Computed values

compound & space group & system & theory & result \\
\hline
ordered In₀.₇₅Ga₀.₂₅P & Pmm2 & - & PBEsol & formation energy per atom -0.24 eV per atom \\
LaAg₂GeSi & I4mm & +1.2% (001) biaxial strain & r2SCAN & lowest zone-centre optic mode frequency (negative when imaginary) 69.97 cm^-1 \\
SnSeS₄ & P2/m & under 2 GPa & rVV10 & lowest zone-centre optic mode frequency (negative when imaginary) 17.92 cm^-1 \\
Hg₆S₃Se₂Te & P31m & - & r2SCAN & lowest zone-centre optic mode frequency (negative when imaginary) 17.99 cm^-1 \\